Calculated properties

Y$_3$FeSn$_3$ (#12); r²SCAN; partial DOS of Y 4d states at E$_F$ per eV and Y atom: 0.57; partial DOS of Fe 3d states at E$_F$ per eV and Fe atom: 0.67; partial DOS of Sn 5s states at E$_F$ per eV and Sn atom: 0.010; partial DOS of Sn 5p states at E$_F$ per eV and Sn atom: 0.17
VWAs$_4$ (#8); r²SCAN; partial DOS of V 3d states at E$_F$ per eV and V atom: 0.76; partial DOS of W 5d states at E$_F$ per eV and W atom: 0.40; partial DOS of As 4s states at E$_F$ per eV and As atom: 0.014; partial DOS of As 4p states at E$_F$ per eV and As atom: 0.088